With DFT (PBEsol), we obtain for a neutral P antisite on the Ti site (P_Ti) in Ti4P3 in No. 220 (28 atoms per supercell) a mean density of states in a window of roughly ±0.4 eV centred on E_F of 0.602 states/eV per atom.

Calculations on the (100) surface of Zn3Be2SSe4 in No. 119 (5.7 Å thick layer) with hybrid DFT (HSE06) yield an ionization potential of 6.13 eV.

Calculations on BaNb2O6 in Pbam with DFT (PBEsol) yield a Voigt–Reuss–Hill shear modulus of 59.99 GPa, an aggregate Young's modulus Y (VRH) of 155.4 GPa and a Hill-averaged Poisson ratio of 0.295.

Calculations on the neutral Na vacancy (V_Na) in Pb2IrNaO6 in No. 146 (supercell size: 40 atoms, reference: pure elements) with hybrid DFT (HSE06) (remark: doubtful: it includes the strain energy of another functional's geometry) yield an energy of formation of 3.54 eV.

With HSEsol, we obtain for a neutral Au antisite on the Pd site (Au_Pd) in AuPd3Ca2 in No. 166 (24 atoms per supercell) a mean density of states in a window of roughly ±0.4 eV centred on E_F of 0.302 states/eV per atom.

With hybrid DFT (HSE06), we obtain for the (001) surface of Pb2SO4F2 in C2/c (12.3 Å film) a surface energy γ of 0.22 J m⁻².

With DFT (r2SCAN), we obtain for Pt3Mg2Si in No. 166 a mean density of states in a window of roughly ±0.4 eV centred on E_F of 0.249 states/eV per atom.

Calculations on a Sn-for-Rh substitution (Sn_Rh) in CsCl-type InRh in No. 221 (1 out of 16) with DFT (r2SCAN) yield a mean density of states in a window of roughly ±0.4 eV centred on E_F of 0.497 states/eV per atom.

Calculations on the (11-20) surface of Np2NSb in No. 166 (6.7 Å thick layer) with PBEsol+SOC yield a surface energy γ of 1.32 J m⁻².

Calculations on Al2Ga4P4SbAs in No. 65 with r2SCAN-L yield a V/N of 18.2 Å3/atom.

With r2SCAN+SOC, we obtain for the (11-20) surface of Al2Ta4CN in No. 164 (7.5 Å thick layer) (remark: doubtful: it includes the strain energy of another functional's geometry) a surface energy γ of 2.68 J m⁻².

With OFR2, we obtain for MoTa2Zr2C5 in No. 8 a mean density of states in a window of roughly ±0.4 eV centred on E_F of 0.310 states/eV per atom.

With r2SCAN+SOC, we obtain for a Cd-for-Ga substitution (Cd_Ga) in ordered YZn2Ga0.5Al1.5 in No. 115 (1 out of 4) a mean density of states in a window of roughly ±0.4 eV centred on E_F of 0.251 states/eV per atom.

Calculations on the (100) surface of SnCs2BrI3 in No. 71 (14.4 Å thick layer) with HISS yield a calculated lowest direct bandgap of 1.924 eV.

With PBEsol+D3, we obtain for Sb2S2Te in R-3m (remark: doubtful: it relaxed to a cell whose proportions differ from the given one's by over 8%) a lowest q = 0 optical phonon frequency ν_opt (minus sign if imaginary) of 68.37 cm⁻¹.

Calculations on Zr substituting for La in LaO2 in Immm (1 in 10) with DFT (r2SCAN) yield a unit-cell edge length a of 3.674 angstrom, a unit-cell parameter b of 4.343 angstrom, a lattice parameter c of 11.88 angstrom, an average of the 8 shortest interatomic distances from the doping site of 2.229 angstrom and a relative change in mean atomic volume of -4.382 %.

Calculations on the (100) surface of Mg2BaSi2 in No. 139 (6.9 Å thick layer) with hybrid DFT (HSE06) (remark: doubtful: it includes the strain energy of another functional's geometry) yield a surface energy γ of 1.00 J m⁻².

With DFT (r2SCAN), we obtain for the (110) surface of Cr4Mo3 in No. 139 (6.3 Å thick layer) an average distance from each atom to its closest neighbor of 2.450 angstrom, a vertical distance between the film's topmost and bottommost nuclei of 4.296 angstrom and a shortest interatomic distance d_min of 2.360 angstrom.

With DFT-LDA, we obtain for the (100) surface of PdHf2Si2 in No. 71 (7.6 Å thick layer) (remark: doubtful: it includes the strain energy of another functional's geometry) a surface energy γ of 2.59 J m⁻².

Calculations on CrMoAs4 in No. 8 with hybrid DFT (HSE06) yield a V/N of 15.6 Å3/atom.

With DFT (r2SCAN), we obtain for the neutral Nb vacancy (V_Nb) (next to 4 Mo and 4 Nb) in ordered NbW0.5Mo0.5 in No. 216 (supercell size: 32 atoms, reference: pure elements) an energy of formation of 3.42 eV.

Calculations on the neutral Pt vacancy (V_Pt) (next to 3 Ca and 6 Ge) in PtCaGe in No. 157 (27 atoms per supercell) with TM yield a mean density of states in a window of roughly ±0.4 eV centred on E_F of 0.539 states/eV per atom.

Calculations on an O-for-N substitution (O_N) (next to 3 Ta and 2 Y) in Ta2YN4 in No. 63 (1 out of 24) with MACE-MPA-0 (machine-learned potential) yield a substitutional energy of -2.52 eV.

Calculations on YPtZnAl2 in I4mm with PET-MAD-S 1.6 (machine-learned potential) yield a lowest q = 0 optical phonon frequency ν_opt (minus sign if imaginary) of 87.64 cm⁻¹.

Calculations on the (010) surface of KTlCdSnTe4 in I222 (12.6 Å film) with hybrid DFT (HSE06) yield an electron affinity χ of 3.97 eV.

With HLE16, we obtain for the (010) surface of ordered Cd0.8Hg0.2Se0.2Te0.8 in No. 8 (4.5 Å thick layer) a calculated lowest direct bandgap of 2.501 eV.

Calculations on the (100) surface of Ni2HfSi2 in No. 139 (3.7 Å thick layer) with DFT (PBEsol) yield an E_vac − E_F of 4.48 eV.

With r2SCAN+SOC, we obtain for the (100) surface of InCuPt2 in No. 139 (6.0 Å thick layer) a surface energy γ of 1.61 J m⁻².

With MS-PBEl, we obtain for an isolated sheet of ReMo2S5Te in No. 8 (1L nanosheet) (remark: doubtful: it includes the strain energy of another functional's geometry) a ΔE_f of -0.51 eV per atom.

With PET-OMAD-S (machine-learned potential), we obtain for the (010) surface of RuB in No. 71 (4.9 Å thick layer) a surface energy γ of 3.31 J m⁻².

Calculations on a Bi-for-Ga substitution (Bi_Ga) in chalcopyrite GaCuTe2 (1 out of 8) with r2SCAN+SOC (remark: doubtful: it includes the strain energy of another functional's geometry) yield a substitutional energy of 1.70 eV.

With HSEsol, we obtain for an isolated sheet of VMo3Se7Te in No. 8 (2 layers thick) (remark: doubtful) an E_vac − E_F of 5.79 eV.